Calculated properties

| Formula | Case | Functional | Remark | Result |
|---|---|---|---|---|
| rutile-type TiO₂ with 1 V on the Ti sublattice and 1 N on the O sublattice per 16-formula-unit cell | lowest arrangement found, stress-free, space group Cm | DD-PBE0 on r2SCAN+rVV10 geometries | not checked against measurements | calculated VBM–CBM gap 2.8 eV |
| Na-Ga co-doped wurtzite ZnO with 4.17% Na and 4.17% Ga on the cation sites | stress-free, one quasi-random Zn44Na2Ga2O48 cell, lowest unconstrained path found for polarization reversal in 48 formula units | HSE06 on r2SCAN+rVV10 geometries | - | calculated VBM–CBM gap (at the transition state) 2.5 eV |
| layered hexagonal GaN co-doped with 25 cat% Ca and 25 cat% Ge, held flat | stress-free, one quasi-random Ga24Ca12Ge12N48 cell | HSE06 on r2SCAN+rVV10 geometries | this method missed its lab check | calculated VBM–CBM gap (counting any defect levels) 1.6 eV |
| tetragonal (P42/nmc) ZrO₂:Sc,H with Sc at a cation-site fraction of 3.12% and H at an anion-site fraction of 1.56% | stress-free, one quasi-random Zr31ScO63H cell | HSE06 | not checked against measurements | calculated VBM–CBM gap (counting any defect levels) 5.4 eV |
| monoclinic (P21/c) HfO2 with Nd on 6.25% of the cation sites and compensating vacancies on 1.56% of the O sites | clamped to the polar phase's (001) plane at -2% biaxial strain, in its own lowest orientation, one quasi-random Hf30Nd2O63 cell | HSE06 on r2SCAN+rVV10 geometries | not checked against measurements; 4f levels left out | calculated VBM–CBM gap (counting any defect levels) 5.1 eV |
| Sc-doped SrZrO₃ perovskite with 1 Sc on Zr sites and 1 interstitial hydrogen per 8 f.u. | lowest arrangement found, stress-free, space group P1 | DD-PBE0 on r2SCAN+rVV10 geometries | not checked against measurements | calculated VBM–CBM gap 5.8 eV |
| zinc blende GaN with Ca on 8.33% of the cation sites and Sn on 8.33% of the cation sites | stress-free, one quasi-random Ga40Ca4Sn4N48 cell | r2SCAN+rVV10 | the same calculation in HSE06 missed its lab check | calculated VBM–CBM gap (counting any defect levels) 1.3 eV |
| antipolar Pbca phase of HfO₂ with 12.5% of the cations replaced by Al, another 6.25% by Si and 3.12% of the O atoms removed for charge compensation | stress-free, one quasi-random Hf26Al4Si2O62 cell | r2SCAN+rVV10 | not checked against measurements | calculated VBM–CBM gap (counting any defect levels) 4.4 eV |
| bilayer of H-WSTe (S-W-Te from the bottom) in AbA CbC stacking | sites lettered from the bottom, anions in capitals | rev-vdW-DF2 | not checked against measurements | calculated VBM–CBM gap 0.2 eV |
| La-substituted polar orthorhombic Hf₀.₅Zr₀.₅O₂ with La on 12.5% of cation sites and 3.12% of the O sites vacant to compensate it | (001) film at 0% biaxial strain, one quasi-random Hf14Zr14La4O62 cell, uniform polarization reversal with oxygen crossing the cation planes, through Pbcm | HSE06 on r2SCAN+rVV10 geometries | includes an atom's hop to another site | calculated VBM–CBM gap (at the transition state) 4.5 eV |
| Ba,Nb co-doped antipolar orthorhombic Pbca ZrO₂ with 3.12% Ba and 6.25% Nb on the cation sites | stress-free, one quasi-random Zr29Nb2BaO64 cell | PBEsol | not checked against measurements | calculated VBM–CBM gap (counting any defect levels) 2.8 eV |
| polar orthorhombic (Pca21) Hf0.5Zr0.5O2 with Ga on 12.5% of the cation sites and compensating vacancies on 3.12% of the O sites | (001) film at -2% biaxial strain, one quasi-random Hf14Zr14Ga4O62 cell, uniform polarization reversal through the tetragonal structure | HSE06 on r2SCAN+rVV10 geometries | the tetragonal structure is distorted | calculated VBM–CBM gap (at the transition state) 4.5 eV |
| zinc blende GaN with Li on 12.5% of the cation sites and Hf on 25% of the cation sites | stress-free, one quasi-random Ga30Hf12Li6N48 cell | HSE06 on r2SCAN+rVV10 geometries | this method missed its lab check | calculated VBM–CBM gap (counting any defect levels) 1.9 eV |
| antipolar Pbca-ZrO₂ with 12.5% of the host cations replaced by gadolinium and 3.12% of the oxygen sites left vacant to compensate | clamped to the polar phase's (111) plane at 0% biaxial strain, in its own lowest orientation, one quasi-random Zr28Gd4O62 cell | HSE06 on r2SCAN+rVV10 geometries | not checked against measurements; 4f levels left out | calculated VBM–CBM gap (counting any defect levels) 5.2 eV |
| bilayer of GaSe-type GaInS2 (S-In-Ga-S from the bottom) on SnS2 in AbC AccA stacking | sites lettered from the bottom, anions in capitals, strained to a common lattice | HSE06 on r2SCAN+rVV10 geometries | not checked against measurements | calculated VBM–CBM gap 2.1 eV |
| Na-Sc codoped zincblende ZnO with 25% and 25% of the cations replaced, respectively | stress-free, one quasi-random Zn24Na12Sc12O48 cell | r2SCAN | the same calculation in HSE06 missed its lab check | calculated VBM–CBM gap (counting any defect levels) 1.4 eV |
| polar Pca2₁ phase of ZrO₂ with 6.25 cat.% Al and H on 3.12% of anion sites | stress-free, one quasi-random Zr30Al2O62H2 cell | PBEsol | not checked against measurements | calculated VBM–CBM gap (counting any defect levels) 3.7 eV |
| polar orthorhombic (Pca21) HfO2 with Sc on 6.25% of the cation sites and V on 6.25% of the cation sites | stress-free, one quasi-random Hf28Sc2V2O64 cell | HSE06 | not checked against measurements | calculated VBM–CBM gap (counting any defect levels) 3.5 eV |
| Pr-substituted polar orthorhombic Hf₀.₅Zr₀.₅O₂ with Pr on 12.5% of cation sites and 3.12% of the O sites vacant to compensate it | stress-free, one quasi-random Hf14Zr14Pr4O62 cell | r2SCAN+rVV10 | not checked against measurements; 4f levels left out | calculated VBM–CBM gap (counting any defect levels) 4.1 eV |
| bilayer of GaSe-type Ga2SSe (S-Ga-Ga-Se from the bottom) on HfS2 in AbC AbbA stacking | sites lettered from the bottom, anions in capitals, strained to a common lattice | HSE06 on r2SCAN+rVV10 geometries | not checked against measurements | calculated VBM–CBM gap 1.6 eV |
| Be-Zr codoped zincblende GaN with 16.7% and 16.7% of the cations replaced, respectively | stress-free, one quasi-random Ga32Be8Zr8N48 cell | HSE06 on r2SCAN+rVV10 geometries | this method missed its lab check | calculated VBM–CBM gap (counting any defect levels) 3.4 eV |
| wurtzite ZnO:In with 8.33% cation-site substitution and 4.17% of cation sites vacant for charge compensation | stress-free, one quasi-random Zn42In4O48 cell | HSE06 | this method missed its lab check | calculated VBM–CBM gap (counting any defect levels) 2.3 eV |
| non-polar orthorhombic (Pbcn) HfO2 with N on 3.12% of the anion sites and F on 3.12% of the anion sites | stress-free, Hf32O60N2F2 cell | HSE06 on r2SCAN+rVV10 geometries | not checked against measurements | calculated VBM–CBM gap (counting any defect levels) 5.5 eV |
| Ruddlesden-Popper phase Sr₄Hf₃O₁₀ | (001) film at +2% biaxial strain, space group P21/c | DD-PBE0 on r2SCAN+rVV10 geometries | not checked against measurements; the Ruddlesden-Popper cell can't hold tilts that may lower it | calculated VBM–CBM gap 6.2 eV |
| wurtzite Al0.75Sc0.25N with Hf on 4.17% of the cation sites and C on 4.17% of the anion sites | stress-free, one quasi-random Al34Sc12Hf2C2N46 cell, lowest unconstrained path found for polarization reversal in 48 formula units | HSE06 on r2SCAN+rVV10 geometries | - | calculated VBM–CBM gap (at the transition state) 3.7 eV |
| Pbca-Hf₀.₅Zr₀.₅O₂ (antipolar orthorhombic polymorph) | clamped to the polar phase's (101) plane at +3% biaxial strain, in its own lowest orientation, one quasi-random Hf16Zr16O64 cell | HSE06 on r2SCAN+rVV10 geometries | not checked against measurements | calculated VBM–CBM gap 5.5 eV |